{"formula": "hexagonal praseodymium rhodium germanide PrRh6Ge4", "sg": "P-6m2", "xc": "r2SCAN", "electron occupation of the 5d subshell per praseodymium atom": 2.2, "occupied Pr 5d band centre relative to EF [eV]": -2.88, "electron occupation of the 4d subshell per rhodium atom": 8.4, "occupied Rh 4d band centre relative to EF [eV]": -2.64, "electron occupation of the 4s subshell per germanium atom": 1.3, "occupied Ge 4s band centre relative to EF [eV]": -9.42}
{"formula": "tetragonal yttrium uranium arsenide Y2UAs3", "sg": "I4/mmm", "xc": "r2SCAN", "electron occupation of the 4d subshell per yttrium atom": 1.9, "electron occupation of the 6d subshell per uranium atom": 2.5, "electron occupation of the 5f subshell per uranium atom": 2.9, "occupied U 5f band centre relative to EF [eV]": -0.68, "electron occupation of the 4s subshell per arsenic atom": 1.5, "occupied As 4s band centre relative to EF [eV]": -10.71}
{"formula": "orthorhombic lithium aluminum bromide Li2AlBr5", "sg": "Pnnm", "xc": "r2SCAN+rVV10", "electron occupation of the 3p subshell per aluminum atom": 1.5, "electron occupation of the 4p subshell per bromine atom": 5.5, "occupied Br 4p band centre relative to the VBM [eV]": -1.44}
{"formula": "C8H18Cl2N2O2Zn", "sg": "P-1", "xc": "r2SCAN+rVV10", "electron occupation of the 2p subshell per nitrogen atom": 3.9, "occupied N 2p band centre relative to the VBM [eV]": -5.14, "electron occupation of the 1s subshell per hydrogen atom": 0.7, "occupied H 1s band centre relative to the VBM [eV]": -5.19, "electron occupation of the 3d subshell per zinc atom": 10, "occupied Zn 3d band centre relative to the VBM [eV]": -4.99}
{"formula": "trigonal rubidium gadolinium yttrium sulfide Rb2GdYS4", "sg": "P-3m1", "xc": "r2SCAN+rVV10", "electron occupation of the 3p subshell per sulfur atom": 4.9, "occupied S 3p band centre relative to the VBM [eV]": -1.33}
{"formula": "LaSnOTe2", "sg": "P4/nmm", "xc": "r2SCAN+rVV10", "electron occupation of the 5d subshell per lanthanum atom": 1.4, "occupied La 5d band centre relative to EF [eV]": -3.32, "electron occupation of the 4f subshell per lanthanum atom": 0.2, "occupied La 4f band centre relative to EF [eV]": -2.48, "electron occupation of the 5s subshell per tin atom": 1.6, "occupied Sn 5s band centre relative to EF [eV]": -7.01}
{"formula": "monoclinic C2H6ClN3OS", "sg": "P2_1/c", "xc": "r2SCAN+rVV10", "electron occupation of the 2p subshell per nitrogen atom": 3.6, "occupied N 2p band centre relative to the VBM [eV]": -5.66, "electron occupation of the 3p subshell per sulfur atom": 3.8, "occupied S 3p band centre relative to the VBM [eV]": -3.78, "electron occupation of the 3p subshell per chlorine atom": 5.7, "occupied Cl 3p band centre relative to the VBM [eV]": -0.97}
{"formula": "tetragonal TaMnRuAl intermetallic", "sg": "P4mm", "xc": "r2SCAN", "electron occupation of the 3p subshell per aluminum atom": 2.3, "occupied Al 3p band centre relative to EF [eV]": -3.76}